Within r2SCAN meta-GGA, MgCo2Al3 (space group P4/mmm) is found to have an ω_p of 4.95 eV, a root-mean-square Fermi velocity of 6.27 ×10⁵ m/s, an electrical resistivity times electron MFP of 13.7 ×10⁻¹⁶ Ω m², a lowest plasma frequency ω_p of 4.79 eV, a ħω_p (max) of 5.03 eV and a best-axis ρλ of 12.8 ×10⁻¹⁶ Ω m².

Within r2SCAN meta-GGA, La3Ga4Si6 (space group P-3m1, No. 164) is found to have an ω_p of 3.67 eV, a root-mean-square Fermi velocity of 4.89 ×10⁵ m/s, an electrical resistivity times electron MFP of 20.9 ×10⁻¹⁶ Ω m², a lowest plasma frequency ω_p of 1.47 eV, a ħω_p (max) of 4.38 eV and a best-axis ρλ of 15.2 ×10⁻¹⁶ Ω m².

Within r2SCAN meta-GGA, ScMn2BC (space group Cmcm, No. 63) is found to have an ω_p of 2.53 eV, a root-mean-square Fermi velocity of 2.55 ×10⁵ m/s, an electrical resistivity times electron MFP of 20.5 ×10⁻¹⁶ Ω m², a lowest plasma frequency ω_p of 1.30 eV, a ħω_p (max) of 3.07 eV and a best-axis ρλ of 15.4 ×10⁻¹⁶ Ω m².

Within r2SCAN meta-GGA, SrPdCuZn2 (space group Imm2, No. 44) is found to have an ω_p of 5.56 eV, a root-mean-square Fermi velocity of 7.26 ×10⁵ m/s, an electrical resistivity times electron MFP of 12.4 ×10⁻¹⁶ Ω m², a lowest plasma frequency ω_p of 4.47 eV, a ħω_p (max) of 6.07 eV and a best-axis ρλ of 10.3 ×10⁻¹⁶ Ω m².

Mo5Fe (space group Cmmm, No. 65) was studied in r2SCAN meta-GGA, where its ω_p equals 4.76 eV, its root-mean-square Fermi velocity equals 4.47 ×10⁵ m/s, its electrical resistivity times electron MFP equals 10.9 ×10⁻¹⁶ Ω m², its lowest plasma frequency ω_p equals 3.09 eV, its ħω_p (max) equals 5.50 eV and its best-axis ρλ equals 8.01 ×10⁻¹⁶ Ω m².

MnCuAu5 (space group P4/mmm, No. 123) was studied in r2SCAN meta-GGA, where its ω_p equals 4.68 eV, its root-mean-square Fermi velocity equals 8.07 ×10⁵ m/s, its electrical resistivity times electron MFP equals 19.6 ×10⁻¹⁶ Ω m², its lowest plasma frequency ω_p equals 3.25 eV, its ħω_p (max) equals 5.25 eV and its best-axis ρλ equals 15.8 ×10⁻¹⁶ Ω m².

Ba6PdPt2Au (space group R3, No. 146) was studied in r2SCAN meta-GGA, where its ω_p equals 2.08 eV, its root-mean-square Fermi velocity equals 3.12 ×10⁵ m/s, its electrical resistivity times electron MFP equals 39.7 ×10⁻¹⁶ Ω m², its lowest plasma frequency ω_p equals 1.98 eV, its ħω_p (max) equals 2.28 eV and its best-axis ρλ equals 36.2 ×10⁻¹⁶ Ω m².

Within r2SCAN meta-GGA, MgHf2Pt2 (space group P4/mbm, No. 127) is found to have an ω_p of 3.90 eV, a root-mean-square Fermi velocity of 4.14 ×10⁵ m/s, an electrical resistivity times electron MFP of 14.4 ×10⁻¹⁶ Ω m², a lowest plasma frequency ω_p of 3.22 eV, a ħω_p (max) of 4.99 eV and a best-axis ρλ of 9.25 ×10⁻¹⁶ Ω m².

Hf6MnPt2 (space group Amm2) was studied in r2SCAN meta-GGA, where its ω_p equals 2.35 eV, its root-mean-square Fermi velocity equals 2.04 ×10⁵ m/s, its electrical resistivity times electron MFP equals 19.9 ×10⁻¹⁶ Ω m², its lowest plasma frequency ω_p equals 1.54 eV, its ħω_p (max) equals 3.29 eV and its best-axis ρλ equals 10.8 ×10⁻¹⁶ Ω m².

Within r2SCAN meta-GGA, Zr3CuZn8 (space group R3m) is found to have an ω_p of 2.19 eV, a root-mean-square Fermi velocity of 2.88 ×10⁵ m/s, an electrical resistivity times electron MFP of 31.1 ×10⁻¹⁶ Ω m², a lowest plasma frequency ω_p of 1.71 eV, a ħω_p (max) of 2.40 eV and a best-axis ρλ of 26.3 ×10⁻¹⁶ Ω m².

Within r2SCAN meta-GGA, SrPt2In5 (space group Immm, No. 71) is found to have an ω_p of 4.57 eV, a root-mean-square Fermi velocity of 8.64 ×10⁵ m/s, an electrical resistivity times electron MFP of 21.5 ×10⁻¹⁶ Ω m², a lowest plasma frequency ω_p of 4.08 eV, a ħω_p (max) of 5.07 eV and a best-axis ρλ of 17.0 ×10⁻¹⁶ Ω m².

TmZn3 (space group Pnma, No. 62) was studied in r2SCAN meta-GGA, where its ω_p equals 3.97 eV, its root-mean-square Fermi velocity equals 5.18 ×10⁵ m/s, its electrical resistivity times electron MFP equals 17.2 ×10⁻¹⁶ Ω m², its lowest plasma frequency ω_p equals 3.30 eV, its ħω_p (max) equals 4.56 eV and its best-axis ρλ equals 13.1 ×10⁻¹⁶ Ω m².

Within r2SCAN meta-GGA, La2Ni3IrAs4 (space group P-4m2, No. 115) is found to have an ω_p of 3.16 eV, a root-mean-square Fermi velocity of 4.73 ×10⁵ m/s, an electrical resistivity times electron MFP of 25.9 ×10⁻¹⁶ Ω m², a lowest plasma frequency ω_p of 2.83 eV, a ħω_p (max) of 3.31 eV and a best-axis ρλ of 22.8 ×10⁻¹⁶ Ω m².

MgPt6Zn8 (space group R-3, No. 148) was studied in r2SCAN meta-GGA, where its ω_p equals 5.69 eV, its root-mean-square Fermi velocity equals 7.64 ×10⁵ m/s, its electrical resistivity times electron MFP equals 12.1 ×10⁻¹⁶ Ω m², its lowest plasma frequency ω_p equals 5.54 eV, its ħω_p (max) equals 5.77 eV and its best-axis ρλ equals 11.8 ×10⁻¹⁶ Ω m².

ErAuSn (space group P63mc) was studied in r2SCAN meta-GGA, where its ω_p equals 1.74 eV, its root-mean-square Fermi velocity equals 4.78 ×10⁵ m/s, its electrical resistivity times electron MFP equals 97.9 ×10⁻¹⁶ Ω m², its lowest plasma frequency ω_p equals 1.14 eV, its ħω_p (max) equals 1.97 eV and its best-axis ρλ equals 80.6 ×10⁻¹⁶ Ω m².

Y4SiBr6 (space group Pbam) was studied in r2SCAN+rVV10, where its ω_p equals 1.85 eV, its root-mean-square Fermi velocity equals 3.76 ×10⁵ m/s, its electrical resistivity times electron MFP equals 56.9 ×10⁻¹⁶ Ω m², its lowest plasma frequency ω_p equals 0.42 eV, its ħω_p (max) equals 3.15 eV and its best-axis ρλ equals 20.0 ×10⁻¹⁶ Ω m².

Within r2SCAN meta-GGA, MnAg4Au3 (space group C2/m, No. 12) is found to have an ω_p of 5.43 eV, a root-mean-square Fermi velocity of 7.68 ×10⁵ m/s, an electrical resistivity times electron MFP of 13.9 ×10⁻¹⁶ Ω m², a lowest plasma frequency ω_p of 4.87 eV, a ħω_p (max) of 6.22 eV and a best-axis ρλ of 10.8 ×10⁻¹⁶ Ω m².

Nb10Sn7 (space group P-31m, No. 162) was studied in r2SCAN meta-GGA, where its ω_p equals 2.64 eV, its root-mean-square Fermi velocity equals 2.77 ×10⁵ m/s, its electrical resistivity times electron MFP equals 20.7 ×10⁻¹⁶ Ω m², its lowest plasma frequency ω_p equals 2.57 eV, its ħω_p (max) equals 2.75 eV and its best-axis ρλ equals 19.1 ×10⁻¹⁶ Ω m².

Within r2SCAN meta-GGA, Ti2Pt2Zn (space group P4/mbm, No. 127) is found to have an ω_p of 3.83 eV, a root-mean-square Fermi velocity of 4.74 ×10⁵ m/s, an electrical resistivity times electron MFP of 17.0 ×10⁻¹⁶ Ω m², a lowest plasma frequency ω_p of 2.57 eV, a ħω_p (max) of 5.54 eV and a best-axis ρλ of 8.99 ×10⁻¹⁶ Ω m².

La3Mg2Zn7 (space group R-3m, No. 166) was studied in r2SCAN meta-GGA, where its ω_p equals 3.68 eV, its root-mean-square Fermi velocity equals 3.96 ×10⁵ m/s, its electrical resistivity times electron MFP equals 15.5 ×10⁻¹⁶ Ω m², its lowest plasma frequency ω_p equals 3.35 eV, its ħω_p (max) equals 3.83 eV and its best-axis ρλ equals 14.7 ×10⁻¹⁶ Ω m².

Ti6Fe5Ge (space group Immm, No. 71) was studied in r2SCAN meta-GGA, where its ω_p equals 3.50 eV, its root-mean-square Fermi velocity equals 3.87 ×10⁵ m/s, its electrical resistivity times electron MFP equals 16.9 ×10⁻¹⁶ Ω m², its lowest plasma frequency ω_p equals 3.22 eV, its ħω_p (max) equals 3.81 eV and its best-axis ρλ equals 14.5 ×10⁻¹⁶ Ω m².

Ca2AgAl (space group P4/mmm) was studied in r2SCAN meta-GGA, where its ω_p equals 5.23 eV, its root-mean-square Fermi velocity equals 6.65 ×10⁵ m/s, its electrical resistivity times electron MFP equals 13.0 ×10⁻¹⁶ Ω m², its lowest plasma frequency ω_p equals 4.72 eV, its ħω_p (max) equals 5.47 eV and its best-axis ρλ equals 12.1 ×10⁻¹⁶ Ω m².

Within r2SCAN meta-GGA, Rh3InC (space group Pm-3m) is found to have an ω_p of 1.10 eV, a root-mean-square Fermi velocity of 1.94 ×10⁵ m/s and an electrical resistivity times electron MFP of 94.2 ×10⁻¹⁶ Ω m².

Within r2SCAN meta-GGA, Y6ScIn (space group P4/mmm) is found to have an ω_p of 1.83 eV, a root-mean-square Fermi velocity of 2.13 ×10⁵ m/s, an electrical resistivity times electron MFP of 33.6 ×10⁻¹⁶ Ω m², a lowest plasma frequency ω_p of 1.59 eV, a ħω_p (max) of 1.93 eV and a best-axis ρλ of 30.3 ×10⁻¹⁶ Ω m².

CsSrMn2Br8 (space group P-3, No. 147) was studied in r2SCAN+U+rVV10, where its ω_p equals 0.71 eV, its root-mean-square Fermi velocity equals 0.89 ×10⁵ m/s, its electrical resistivity times electron MFP equals 95.9 ×10⁻¹⁶ Ω m², its lowest plasma frequency ω_p equals 0.47 eV, its ħω_p (max) equals 0.80 eV and its best-axis ρλ equals 75.3 ×10⁻¹⁶ Ω m².

Within r2SCAN meta-GGA, YAlSi (space group P-6m2, No. 187) is found to have an ω_p of 2.13 eV, a root-mean-square Fermi velocity of 5.31 ×10⁵ m/s, an electrical resistivity times electron MFP of 61.0 ×10⁻¹⁶ Ω m², a lowest plasma frequency ω_p of 2.08 eV, a ħω_p (max) of 2.15 eV and a best-axis ρλ of 60.7 ×10⁻¹⁶ Ω m².

Within r2SCAN meta-GGA, ScZrNS (space group R3m) is found to have an ω_p of 1.87 eV, a root-mean-square Fermi velocity of 3.58 ×10⁵ m/s, an electrical resistivity times electron MFP of 52.8 ×10⁻¹⁶ Ω m², a lowest plasma frequency ω_p of 1.43 eV, a ħω_p (max) of 2.05 eV and a best-axis ρλ of 44.6 ×10⁻¹⁶ Ω m².

Fe2ZrAl (space group Pmma, No. 51) was studied in r2SCAN meta-GGA, where its ω_p equals 2.54 eV, its root-mean-square Fermi velocity equals 2.57 ×10⁵ m/s, its electrical resistivity times electron MFP equals 21.9 ×10⁻¹⁶ Ω m², its lowest plasma frequency ω_p equals 1.34 eV, its ħω_p (max) equals 3.35 eV and its best-axis ρλ equals 12.9 ×10⁻¹⁶ Ω m².

Within r2SCAN meta-GGA, Pt15AlSn4 (space group P4/mmm) is found to have an ω_p of 1.98 eV, a root-mean-square Fermi velocity of 2.78 ×10⁵ m/s, an electrical resistivity times electron MFP of 38.0 ×10⁻¹⁶ Ω m², a lowest plasma frequency ω_p of 1.01 eV, a ħω_p (max) of 2.31 eV and a best-axis ρλ of 27.8 ×10⁻¹⁶ Ω m².

Within r2SCAN meta-GGA, Ta2Nb3Ru (space group Cmmm) is found to have an ω_p of 5.53 eV, a root-mean-square Fermi velocity of 5.57 ×10⁵ m/s, an electrical resistivity times electron MFP of 9.67 ×10⁻¹⁶ Ω m², a lowest plasma frequency ω_p of 5.03 eV, a ħω_p (max) of 6.28 eV and a best-axis ρλ of 7.75 ×10⁻¹⁶ Ω m².

Co5PdS8 (space group F-43m) was studied in r2SCAN meta-GGA, where its ω_p equals 1.44 eV, its root-mean-square Fermi velocity equals 1.83 ×10⁵ m/s, its electrical resistivity times electron MFP equals 51.7 ×10⁻¹⁶ Ω m² and its transport spin polarisation equals 84 %.

Within r2SCAN meta-GGA, Ni6SnS2 (space group I4mm) is found to have an ω_p of 2.43 eV, a root-mean-square Fermi velocity of 2.31 ×10⁵ m/s, an electrical resistivity times electron MFP of 20.8 ×10⁻¹⁶ Ω m², a lowest plasma frequency ω_p of 1.31 eV, a ħω_p (max) of 2.83 eV and a best-axis ρλ of 15.5 ×10⁻¹⁶ Ω m².